DFT results

Li2NiMn3O8 [R-3m], -1% biaxial strain in the (0001) plane / SevenNet-l3i5+D3(BJ) (machine-learned potential) (remark: not the ground state) / ΔE vs. the undeformed cell: 1.525 meV per atom / avg. in-plane stress (+ = tension): -2.487 GPa
Cd2PbF6 [I4/mmm, No. 139], +1.5% biaxial strain in the (001) plane / PBEsol / ΔE vs. the undeformed cell: 3.233 meV per atom / avg. in-plane stress (+ = tension): 2.267 GPa
Fe2VTi [P4/mmm, No. 123], +3.6% uniaxial strain along [001], other dimensions held / MACE-MPA-0 (machine-learned potential) / ΔE vs. the undeformed cell: 12.94 meV per atom / uniaxial stress σ (positive in tension): 9.046 GPa
2H-carborundum, +2.4% uniaxial strain along [1-100] / EDIP (force field) / ΔE vs. the undeformed cell: 6.886 meV per atom / uniaxial stress σ (positive in tension): 8.864 GPa
B20 manganese silicide, -2.25% biaxial strain in the (001) plane, other dimensions held / PET-OMat-S (machine-learned potential) / ΔE vs. the undeformed cell: 15.56 meV per atom / avg. in-plane stress (+ = tension): -10.32 GPa
magnesium telluride (MgTe) [Fm-3m, No. 225], -1% uniaxial strain along [111] / PBE+D3(BJ) / ΔE vs. the undeformed cell: 0.639 meV per atom / uniaxial stress σ (positive in tension): -0.798 GPa
MgZnW2O8 [P2], +0.5% uniaxial strain along [001] / PET-OMAD-S (machine-learned potential) / ΔE vs. the undeformed cell: 0.180 meV per atom / uniaxial stress σ (positive in tension): 1.025 GPa
ordered PbS0.75Se0.25 [Pmmm, No. 47], -3.6% biaxial strain in the (001) plane, other dimensions held / PBEsol / ΔE vs. the undeformed cell: 32.64 meV per atom / avg. in-plane stress (+ = tension): -5.914 GPa
GeSi11 [Cm, No. 8], -0.8% biaxial strain in the (001) plane / MACE-MPA-0 (machine-learned potential) / ΔE vs. the undeformed cell: 1.340 meV per atom / avg. in-plane stress (+ = tension): -1.298 GPa
rocksalt silver monochloride, -1.5% uniaxial strain along [001] / PET-MAD-S 1.6 (machine-learned potential) / ΔE vs. the undeformed cell: 0.508 meV per atom / uniaxial stress σ (positive in tension): -0.572 GPa
Mn2SrAs2 [P-3m1, No. 164], -0.8% biaxial strain in the (0001) plane / SevenNet-l3i5 (machine-learned potential) / ΔE vs. the undeformed cell: 0.918 meV per atom / avg. in-plane stress (+ = tension): -0.882 GPa
Ni2CoFe [Pmm2, No. 25], +2.4% biaxial strain in the (010) plane, other dimensions held / PBEsol (remark: doubtful) / ΔE vs. the undeformed cell: 17.05 meV per atom
PbSnGe2 [Pmm2, No. 25], -1.6% biaxial strain in the (100) plane / PET-OMAD-S (machine-learned potential) / ΔE vs. the undeformed cell: 3.033 meV per atom / avg. in-plane stress (+ = tension): -1.065 GPa
Cu3Ni [C2/m, No. 12], +0.75% biaxial strain in the (001) plane / EAM (force field) / ΔE vs. the undeformed cell: 0.751 meV per atom / avg. in-plane stress (+ = tension): 1.341 GPa
Co3Ti3GeSi2 [P-62m, No. 189], -1.6% biaxial strain in the (0001) plane / MACE-MPA-0 (machine-learned potential) / ΔE vs. the undeformed cell: 4.062 meV per atom / avg. in-plane stress (+ = tension): -3.216 GPa
GaAlPSb [R3m], +2% biaxial strain in the (0001) plane / PBE / ΔE vs. the undeformed cell: 8.095 meV per atom / avg. in-plane stress (+ = tension): 2.562 GPa
B2NAs [P-4m2, No. 115], +0.5% biaxial strain in the (110) plane / r2SCAN / ΔE vs. the undeformed cell: 0.640 meV per atom / avg. in-plane stress (+ = tension): 2.375 GPa
TaTiSiGe [Cm, No. 8], +3.6% shear strain between [001] and [010] / PET-OMAD-S (machine-learned potential) / ΔE vs. the undeformed cell: 3.275 meV per atom / τ: 1.868 GPa
Sn2PbC3 [P3m1, No. 156], -1% uniaxial strain along [0001] / PBEsol / ΔE vs. the undeformed cell: 1.430 meV per atom / uniaxial stress σ (positive in tension): -2.548 GPa
Sn2ZrGeSi2N8 [Pm, No. 6], -3% uniaxial strain along [001] / MACE-MPA-0 (machine-learned potential) / ΔE vs. the undeformed cell: 4.141 meV per atom / uniaxial stress σ (positive in tension): -2.013 GPa
Mo4ZrRuN6 [P3m1, No. 156], +1% uniaxial strain along [1-100] / SevenNet-0 (machine-learned potential) / ΔE vs. the undeformed cell: 0.027 meV per atom / uniaxial stress σ (positive in tension): 1.699 GPa
Ba3ZrTi2O9 [Pmm2], +3.6% biaxial strain in the (001) plane / SevenNet-0 (machine-learned potential) / ΔE vs. the undeformed cell: 29.27 meV per atom / avg. in-plane stress (+ = tension): 8.799 GPa
PdFe7 [Cmmm, No. 65], +2% uniaxial strain along [100], other dimensions held / EAM (force field) / ΔE vs. the undeformed cell: 3.301 meV per atom / uniaxial stress σ (positive in tension): 4.286 GPa
Zn2Mg5O7 [C2/m, No. 12], +1.5% uniaxial strain along [010] / MACE-MPA-0+D3(BJ) (machine-learned potential) / ΔE vs. the undeformed cell: 1.384 meV per atom / uniaxial stress σ (positive in tension): 3.043 GPa